Simulation summary

- Mo2WMn6Pt3 [C2/m]: r2SCAN (remark: doubtful: it includes the strain energy of another functional's geometry) energy relative to the composition-weighted average of MoMn2Pt and WMn2Pt in their P4/mmm forms 0.457 meV/atom